DFT results

crystal, system, functional, remark, result
rutile TiO2 with 1 Ce for Ti in 16 formula units, "stress-free, space group Cm, the ideal rutile cell's axes a ≤ b, single domain at 0 K and fixed strain", r2SCAN+rVV10 with PBEsol's Born charges and ε∞, "this method missed its lab check; the rutile cell can't hold a distortion that may lower it; functionals disagree on how polar it is; seems to include a switch that may be irreversible; the cell is polar, so this may be a frozen ferroelectric's response; undoped rutile TiO2 comes out much too soft", "large-signal εr (E ∥ a, ±1 MV/cm) 309; a-axis polarisation induced by a field of 1 MV/cm in the less polarisable sense 21.38 μC/cm²; stored energy density ∫E dP from 0 to 1 MV/cm along a, in the stiffer sense 7.59 J/cm³; dielectric polarisation induced along a by a 1 MV cm⁻¹ field in the higher-permittivity sense 33.21 μC/cm²; energy stored per unit volume at 1 MV/cm along a, in the more easily polarised sense 7.51 J/cm³"
"rs-MgO (16-f.u. supercell, 1 Mg replaced with Zn)", "stress-free, space group Im-3m, pseudocubic axes a ≤ b ≤ c, single domain at 0 K and fixed strain", GGA-PBEsol, "not checked against measurements; r2SCAN+rVV10 misses the rise in permittivity seen in real (Be,Mg)O films", effective dielectric constant along the c axis over a ±1 MV/cm field range 10.7; ΔPc at 1 MV/cm 0.86 μC/cm²; stored energy density at 1 MV/cm along the c axis 0.43 J/cm³
Ta/N co-doped BaZrO3 perovskite (1 Ta replacing Zr and 1 N replacing O per 8 f.u.), "lowest-energy config. found, stress = 0, SG P4, pseudocubic a ≤ b ≤ c, single domain, 0 K, const. strain", r2SCAN+rVV10 with PBEsol's Born charges and ε∞, not checked against measurements; its symmetry isn't settled, "εr along b between E = −1 and +1 MV/cm 54.1; induced dielectric polarization P_ind (E ∥ b, 1 MV/cm) 4.70 μC/cm²; Wst (1 MV/cm, E ∥ b) 2.34 J/cm³"
perovskite BaTiO3 supercell of 8 formula units with 1 Ti replaced by Ca and 1 O removed, "lowest-energy config. found, stress = 0, SG P1, pseudocubic a ≤ b ≤ c, single domain, 0 K, const. strain", GGA-PBEsol, "the same calculation in r2SCAN+rVV10 missed its lab check; functionals give different space groups; the cell is polar, so this may be a frozen ferroelectric's response", "large-signal εr (E ∥ a, ±1 MV/cm) 114; a-axis polarisation induced by a field of 1 MV/cm in the less polarisable sense 9.13 μC/cm²; dielectric polarisation induced along a by a 1 MV cm⁻¹ field in the higher-permittivity sense 10.95 μC/cm²"
Ruddlesden-Popper phase Sr4Hf3O10, "(001) film biaxially strained by -2%, P21/c structure, indexed on the parent RP cell with a ≤ b, single domain, clamped at constant strain, 0 K", r2SCAN+rVV10 with PBEsol's Born charges and ε∞, not checked against measurements; the Ruddlesden-Popper cell can't hold tilts that may lower it, cross-plane relative permittivity εr from the D–E chord between ±1 MV/cm 18.4; field-induced polarization perpendicular to the film at 1 MV/cm 1.54 μC/cm²; electrostatic energy density stored at 1 MV/cm along the film normal 0.77 J/cm³
perovskite SrZrO3 with 1 Mg for Zr and 2 Ta for Zr in 8 formula units, "lowest arrangement found, stress-free, space group P-1, pseudocubic axes a ≤ b ≤ c, single domain at 0 K and fixed strain", r2SCAN+rVV10 with PBEsol's Born charges and ε∞, not checked against measurements, "εr along b between E = −1 and +1 MV/cm 39.0; induced dielectric polarization P_ind (E ∥ b, 1 MV/cm) 3.36 μC/cm²; Wst (1 MV/cm, E ∥ b) 1.67 J/cm³"
O-deficient perovskite BaTiO3 with 1 O-site vacancy and 2 O-site N per 8 f.u., "lowest-energy config. found, stress = 0, SG P1, pseudocubic a ≤ b ≤ c, single domain, 0 K, const. strain", r2SCAN+rVV10 with PBEsol's Born charges and ε∞, "this method missed its lab check; seems to include a switch that may be irreversible; the cell is polar, so this may be a frozen ferroelectric's response", "large-signal εr (E ∥ a, ±1 MV/cm) 150; a-axis polarisation induced by a field of 1 MV/cm in the less polarisable sense 9.33 μC/cm²; stored energy density ∫E dP from 0 to 1 MV/cm along a, in the stiffer sense 3.86 J/cm³; dielectric polarisation induced along a by a 1 MV cm⁻¹ field in the higher-permittivity sense 17.02 μC/cm²; energy stored per unit volume at 1 MV/cm along a, in the more easily polarised sense 4.13 J/cm³"
"perovskite BaZrO3:Zn,Ta (1 Zn_Zr + 2 Ta_Zr per 8 f.u.)", "lowest-energy arrangement found, stress-free relaxation, SG P4/m, pseudocubic axes chosen so a ≤ b ≤ c, single domain at 0 K with strain fixed", GGA-PBEsol, not checked against measurements, effective dielectric constant along the c axis over a ±1 MV/cm field range 64.1; ΔPc at 1 MV/cm 5.58 μC/cm²; stored energy density at 1 MV/cm along the c axis 2.73 J/cm³
"rs-CaO (16-f.u. supercell, 4 Ca replaced with Zn)", "single SQS realization, relaxed to zero stress then held at constant strain, P1 symmetry, a ≤ b ≤ c in the pseudocubic frame, monodomain state at 0 K", GGA-PBEsol, not checked against measurements; functionals give different space groups, "εr along b between E = −1 and +1 MV/cm 34.4; change in b-axis polarization from 0 to 1 MV/cm, for the stiffer sign of the field 2.27 μC/cm²; stored energy density at 1 MV/cm along the b axis for the stiffer field polarity 1.08 J/cm³; induced polarization ΔP at E = 1 MV/cm in the more polarizable sense of b 3.64 μC/cm²; volumetric capacitive energy density at 1 MV cm⁻¹ along b, for the field sign giving the larger induced polarization 2.05 J/cm³"
"(In + F)-doped rutile TiO2 (16-f.u. cell, 1 Ti replaced with In, 1 O replaced with F)", "lowest-energy ordering found, stress-free Cm structure, ideal rutile setting with a ≤ b, clamped single-domain response at 0 K", r2SCAN+rVV10 with PBEsol's Born charges and ε∞, "this method missed its lab check; functionals disagree on how polar it is; the cell is polar, so this may be a frozen ferroelectric's response; undoped rutile TiO2 comes out much too soft", "effective dielectric constant along the c axis over a ±1 MV/cm field range 291; ΔPc at 1 MV/cm (E ∥ c, stiffer sense) 25.01 μC/cm²; energy storage density at 1 MV/cm in the stiffer direction along the c axis 9.22 J/cm³; polarization change ΔP from 0 to 1 MV/cm along the softer of the ±c directions 26.32 μC/cm²; energy stored per unit volume at 1 MV/cm with the field along c in the more easily polarised sense 9.08 J/cm³"
perovskite BaTiO3 with 2 Nd for Ba and 1 Ba vacancy in 8 formula units, "lowest arrangement found, stress-free, space group P4mm, pseudocubic axes a ≤ b ≤ c, single domain at 0 K and fixed strain", GGA-PBEsol, "the same calculation in r2SCAN+rVV10 missed its lab check; the cell is polar, so this may be a frozen ferroelectric's response", "εr along b between E = −1 and +1 MV/cm 183; induced dielectric polarization P_ind (E ∥ b, 1 MV/cm) 16.11 μC/cm²; Wst (1 MV/cm, E ∥ b) 6.03 J/cm³"
Ce-substituted perovskite BaZrO3 (1 Ce on Zr sites per 8 formula units), "T = 0 K, single domain, constant-strain conditions, stress-free R-3 geometry, pseudo-cubic c ≥ b ≥ a", GGA-PBEsol, not checked against measurements, effective dielectric constant along the c axis over a ±1 MV/cm field range 56.9; ΔPc at 1 MV/cm 4.95 μC/cm²; stored energy density at 1 MV/cm along the c axis 2.46 J/cm³
perovskite SrZrO3 with 1 substitutional Sc_Zr and 1 interstitial H in 8 formula units, "lowest-energy config. found, stress = 0, SG P1, pseudocubic a ≤ b ≤ c, single domain, 0 K, const. strain", GGA-PBEsol, "not checked against measurements; the cell is polar, so this may be a frozen ferroelectric's response", "effective dielectric constant along the c axis over a ±1 MV/cm field range 38.6; ΔPc at 1 MV/cm (E ∥ c, stiffer sense) 3.32 μC/cm²; energy storage density at 1 MV/cm in the stiffer direction along the c axis 1.66 J/cm³; polarization change ΔP from 0 to 1 MV/cm along the softer of the ±c directions 3.34 μC/cm²; energy stored per unit volume at 1 MV/cm with the field along c in the more easily polarised sense 1.66 J/cm³"
Ruddlesden-Popper Sr5Ti4O13 with 2 La for Sr and 2 Na for Sr in 2 formula units, "lowest arrangement found, stress-free, space group P1, the ideal Ruddlesden-Popper cell's axes a ≤ b, single domain at 0 K and fixed strain", LDA, "the same calculation in r2SCAN+rVV10 missed its lab check; the cell is polar, so this may be a frozen ferroelectric's response", "εr along b between E = −1 and +1 MV/cm 99.0; change in b-axis polarization from 0 to 1 MV/cm, for the stiffer sign of the field 8.49 μC/cm²; stored energy density at 1 MV/cm along the b axis for the stiffer field polarity 4.07 J/cm³; induced polarization ΔP at E = 1 MV/cm in the more polarizable sense of b 8.86 μC/cm²; volumetric capacitive energy density at 1 MV cm⁻¹ along b, for the field sign giving the larger induced polarization 4.32 J/cm³"
rutile TiO2 supercell (16 formula units) containing 1 interstitial H plus 1 Er substituting for Ti, "most stable of the configurations considered, sp. gr. P1, a ≤ b (ideal rutile axes), single domain at 0 K, cell fixed at its stress-free shape and volume", LDA, "the same calculation in r2SCAN+rVV10 missed its lab check; the rutile cell can't hold a distortion that may lower it; the cell is polar, so this may be a frozen ferroelectric's response; undoped rutile TiO2 comes out much too soft", "effective dielectric constant along the c axis over a ±1 MV/cm field range 227; ΔPc at 1 MV/cm (E ∥ c, stiffer sense) 16.51 μC/cm²; energy storage density at 1 MV/cm in the stiffer direction along the c axis 7.50 J/cm³; polarization change ΔP from 0 to 1 MV/cm along the softer of the ±c directions 23.54 μC/cm²; energy stored per unit volume at 1 MV/cm with the field along c in the more easily polarised sense 10.60 J/cm³"
perovskite phase of KNbO3, "(110) epitaxial film, -2% in-plane biaxial strain, Amm2 (No. 38), apc ≤ bpc, single-domain, T = 0 K, strain held fixed", LDA, "the same calculation in r2SCAN+rVV10 missed its lab check; the cell is polar, so this may be a frozen ferroelectric's response", "cross-plane relative permittivity εr from the D–E chord between ±1 MV/cm 38.8; polarisation response to a 1 MV/cm field normal to the film, in the less polarisable sense 3.05 μC/cm²; out-of-plane Wst at 1 MV/cm (stiffer field polarity) 1.46 J/cm³"
"perovskite BaTiO3:La,Na (1 La_Ba + 1 Na_Ba per 8 f.u.)", "clamped single-domain crystal at 0 K, lowest-energy atomic arrangement found, optimized at zero stress, space group Cm, referred to pseudocubic axes a ≤ b ≤ c", r2SCAN+rVV10 with PBEsol's Born charges and ε∞, "this method missed its lab check; seems to include a switch that may be irreversible; the cell is polar, so this may be a frozen ferroelectric's response", "large-signal εr (E ∥ a, ±1 MV/cm) 255; a-axis polarisation induced by a field of 1 MV/cm in the less polarisable sense 7.69 μC/cm²; stored energy density ∫E dP from 0 to 1 MV/cm along a, in the stiffer sense 3.36 J/cm³"
perovskite SrZrO3 with 1 In for Zr and 1 interstitial H in 8 formula units, "lowest arrangement found, stress-free, space group P1, pseudocubic axes a ≤ b ≤ c, single domain at 0 K and fixed strain", LDA, not checked against measurements, "effective dielectric constant along the c axis over a ±1 MV/cm field range 34.9; ΔPc at 1 MV/cm (E ∥ c, stiffer sense) 2.98 μC/cm²; energy storage density at 1 MV/cm in the stiffer direction along the c axis 1.49 J/cm³; polarization change ΔP from 0 to 1 MV/cm along the softer of the ±c directions 3.03 μC/cm²; energy stored per unit volume at 1 MV/cm with the field along c in the more easily polarised sense 1.51 J/cm³"
"anatase TiO2:Be,W (1 Be and 1 W at Ti sites, 16-formula-unit cell)", "space group P1, lowest-energy configuration sampled, fully relaxed at zero pressure, a ≤ b in the parent anatase frame, single domain, strain held fixed, 0 K", LDA, "the same calculation in r2SCAN+rVV10 missed its lab check; the cell is polar, so this may be a frozen ferroelectric's response", "εr along b between E = −1 and +1 MV/cm 50.0; change in b-axis polarization from 0 to 1 MV/cm, for the stiffer sign of the field 4.33 μC/cm²; stored energy density at 1 MV/cm along the b axis for the stiffer field polarity 2.15 J/cm³; induced polarization ΔP at E = 1 MV/cm in the more polarizable sense of b 4.34 μC/cm²; volumetric capacitive energy density at 1 MV cm⁻¹ along b, for the field sign giving the larger induced polarization 2.15 J/cm³"
Sr-deficient perovskite SrZrO3 with 1 Sr-site vacancy and 2 Sr-site Y per 8 f.u., "most favorable arrangement found, cell and ions relaxed, space group Pm, pseudo-cubic axes with a ≤ b ≤ c, monodomain fixed-strain response at 0 K", GGA-PBEsol, "not checked against measurements; the cell is polar, so this may be a frozen ferroelectric's response", "large-signal εr (E ∥ a, ±1 MV/cm) 33.8; a-axis polarisation induced by a field of 1 MV/cm in the less polarisable sense 2.86 μC/cm²; stored energy density ∫E dP from 0 to 1 MV/cm along a, in the stiffer sense 1.42 J/cm³; dielectric polarisation induced along a by a 1 MV cm⁻¹ field in the higher-permittivity sense 2.94 μC/cm²; energy stored per unit volume at 1 MV/cm along a, in the more easily polarised sense 1.48 J/cm³"
La/Ga co-doped BaTiO3 perovskite (4 La replacing Ba and 4 Ga replacing Ti per 8 f.u.), "one SQS cell, fully relaxed to zero stress, Cc symmetry, pseudocubic axes with a ≤ b ≤ c, single domain at 0 K, constant strain", r2SCAN+rVV10 with PBEsol's Born charges and ε∞, this method missed its lab check, "εr along b between E = −1 and +1 MV/cm 72.1; change in b-axis polarization from 0 to 1 MV/cm, for the stiffer sign of the field 5.92 μC/cm²; stored energy density at 1 MV/cm along the b axis for the stiffer field polarity 2.79 J/cm³; induced polarization ΔP at E = 1 MV/cm in the more polarizable sense of b 6.67 μC/cm²; volumetric capacitive energy density at 1 MV cm⁻¹ along b, for the field sign giving the larger induced polarization 3.21 J/cm³"
Ba-deficient perovskite BaZrO3 with 1 Ba-site vacancy and 2 Ba-site Nd per 8 f.u., "most stable configuration found, relaxed to zero stress, Pmm2, apc ≤ bpc ≤ cpc, single-domain at 0 K, fixed strain", r2SCAN+rVV10 with PBEsol's Born charges and ε∞, "not checked against measurements; the cell is polar, so this may be a frozen ferroelectric's response", effective dielectric constant along the c axis over a ±1 MV/cm field range 41.5; ΔPc at 1 MV/cm 3.59 μC/cm²; stored energy density at 1 MV/cm along the c axis 1.81 J/cm³
anatase-type TiO2 with Ti-site co-doping by 1 La and 1 V per 16 formula units, "space group P1, lowest-energy configuration sampled, fully relaxed at zero pressure, a ≤ b in the parent anatase frame, single domain, strain held fixed, 0 K", GGA-PBEsol, "the same calculation in r2SCAN+rVV10 missed its lab check; seems to include a switch that may be irreversible; the cell is polar, so this may be a frozen ferroelectric's response", "large-signal εr (E ∥ a, ±1 MV/cm) 86.5; a-axis polarisation induced by a field of 1 MV/cm in the less polarisable sense 5.09 μC/cm²; stored energy density ∫E dP from 0 to 1 MV/cm along a, in the stiffer sense 2.64 J/cm³; dielectric polarisation induced along a by a 1 MV cm⁻¹ field in the higher-permittivity sense 10.06 μC/cm²; energy stored per unit volume at 1 MV/cm along a, in the more easily polarised sense 2.81 J/cm³"
RP-phase Sr4Ti3O10 with 2 Ca_Sr per 2 f.u., "lowest arrangement found, stress-free, space group Pc, the ideal Ruddlesden-Popper cell's axes a ≤ b, single domain at 0 K and fixed strain", LDA, "the same calculation in r2SCAN+rVV10 missed its lab check; the Ruddlesden-Popper cell can't hold tilts that may lower it; the cell is polar, so this may be a frozen ferroelectric's response", "εr along b between E = −1 and +1 MV/cm 95.7; change in b-axis polarization from 0 to 1 MV/cm, for the stiffer sign of the field 8.08 μC/cm²; stored energy density at 1 MV/cm along the b axis for the stiffer field polarity 3.75 J/cm³; induced polarization ΔP at E = 1 MV/cm in the more polarizable sense of b 8.70 μC/cm²; volumetric capacitive energy density at 1 MV cm⁻¹ along b, for the field sign giving the larger induced polarization 4.16 J/cm³"